First-principles data

In replacing Ga in C2 Ga1 V4 in Cmcm (on 1 of 6 sublattice sites) was studied in HSE06, where its DOS within ~0.4 eV of EF equals 0.431 states/eV per atom. A neutral Pd antisite on the Si site (next to 3 Hf and 6 Pd) in Hf1 Pd1 Si1 in P31m (supercell size: 27 atoms) was studied in r²SCAN+rVV10+SOC (remark: doubtful: the average over energy may be far from the value at the Fermi level itself, and can even change the other way), where its DOS within ~0.4 eV of EF equals 0.409 states/eV per atom. A neutral S vacancy (next to 5 Cd and 1 Sn) in Cd3SnS4 in P4/mmm (32-atom cell) was studied in OFR2, where its DOS within ~0.4 eV of EF equals 0.144 states/eV per atom. A neutral Ca antisite on the Ba site in Ba1 Bi1 Ca1 Cu1 O5 in P4mm (supercell size: 36 atoms) was studied in optB88-vdW, where its DOS within ~0.4 eV of EF equals 0.207 states/eV per atom, its total spin magnetic moment of the cell equals 0.000 μB and its max. atomic spin moment ms equals 0.000 μB. Within r2SCAN, a neutral vacancy on the Au sublattice in Au1 C2 P1 Ta4 in P-6m2 (supercell size: 32 atoms) is found to have a DOS within ~0.4 eV of EF of 0.379 states/eV per atom. Co4 Fe1 Hf2 Ni2 in C2 was studied in r2SCAN, where its DOS within ~0.4 eV of EF equals 0.859 states/eV per atom, its spin polarization near the Fermi level equals -47.34 %, its max. atomic spin moment ms equals 2.556 μB and its mixing enthalpy with respect to C2/m Hf2FeCo6 and C2/m Hf2FeNi6 equals 4.023 meV atom⁻¹. Within PBEsol, a neutral Ga antisite on the In site in ordered Ni3In0.5Ga0.5 in P4/mmm (supercell size: 32 atoms) is found to have a DOS within ~0.4 eV of EF of 1.065 states/eV per atom, a spin polarization near the Fermi level of -27.81 % and a max. atomic spin moment ms of 0.331 μB. Co replacing Fe (next to 8 Fe) in Fe6 Si1 in R-3m (on 1 of 24 sublattice sites) was studied in r²SCAN+rVV10, where its DOS within ~0.4 eV of EF equals 0.577 states/eV per atom, its spin polarization near the Fermi level equals -36.49 %, its total spin magnetic moment of the cell equals 58.83 μB and its max. atomic spin moment ms equals 2.736 μB. Within r²SCAN+SOC, In1 Pd2 Sr1 in P6_3/mmc is found to have a DOS within ~0.4 eV of EF of 0.447 states/eV per atom. Pb replacing Co in C15 NbCo2 in Fd-3m (on 1 of 16 sublattice sites) was studied in PBEsol, where its DOS within ~0.4 eV of EF equals 1.446 states/eV per atom. Within v2-sregTM, a neutral vacancy on the Sr sublattice in Cu1 Mg3 Sr1 in P2_1/m (supercell size: 60 atoms) is found to have a DOS within ~0.4 eV of EF of 0.545 states/eV per atom. B2 Ba2 Ca1 Pt7 in C2/m was studied in BEEF-vdW, where its DOS within ~0.4 eV of EF equals 0.244 states/eV per atom. BaNb7O9 in P4/mmm was studied in v2-sregTM, where its DOS within ~0.4 eV of EF equals 0.280 states/eV per atom. Ru substituting for V (7-fold site) in V5S4 in I4/m (20% Ru) was studied in HSE06, where its DOS within ~0.4 eV of EF equals 0.374 states/eV per atom. A neutral vacancy on the Ta sublattice in Cu1 Ge2 Ta1 in P4/nmm (supercell size: 32 atoms) was studied in HSE06, where its DOS within ~0.4 eV of EF equals 0.210 states/eV per atom. Ag4 La1 Zn8 in C2/m was studied in vdW-DF-cx, where its DOS within ~0.4 eV of EF equals 0.456 states/eV per atom. Within BEEF-vdW, N replacing H in perovskite LiNiH3 (on 1 of 24 sublattice sites) is found to have a DOS within ~0.4 eV of EF of 0.182 states/eV per atom, a spin polarization near the Fermi level of -8.57 %, a total spin magnetic moment of the cell of 1.744 μB and a max. atomic spin moment ms of 0.601 μB. Within PBEsol, Sc replacing Ta in C15 Laves phase TaV2 (25% Sc doping) is found to have a DOS within ~0.4 eV of EF of 1.543 states/eV per atom. Within HSE06, In1 La5 Te4 in I4/m is found to have a DOS within ~0.4 eV of EF of 0.366 states/eV per atom. Within vdW-DF-C09, O12 Ta1 Y6 in R-3 is found to have a DOS within ~0.4 eV of EF of 0.560 states/eV per atom. Within OFR2, Mn8 Ta3 Ti1 in P3m1 is found to have a DOS within ~0.4 eV of EF of 1.179 states/eV per atom, a spin polarization near the Fermi level of 11.21 % and a max. atomic spin moment ms of 1.144 μB. Within LAK, Hf6 N8 Sc1 in Fm-3m is found to have a DOS within ~0.4 eV of EF of 0.149 states/eV per atom. Within HSE06, In substituting for Al (site 2 of 3) in La2Au3AgAl4 in C222 (1 in 12) is found to have a DOS within ~0.4 eV of EF of 0.428 states/eV per atom. Within TASK, a neutral Sr vacancy in SrMg2Zn2In2 in R-3m (49-atom cell) is found to have a DOS within ~0.4 eV of EF of 0.221 states/eV per atom.